First-principles data

tetragonal Ca3CuN2O (P4/mmm), [001] axis strained uniaxially by +3% by HSE06 hybrid DFT => density of states within about 0.2 eV of the Fermi level 0.381 states/eV per atom, energy relative to the unstrained cell 7.862 meV/atom, uniaxial stress, positive in tension 5.323 GPa
monoclinic ordered KZr0.5Ti0.5O3 (Cm) by GW (G0W0 from r²SCAN) => calculated smallest direct gap 4.640 eV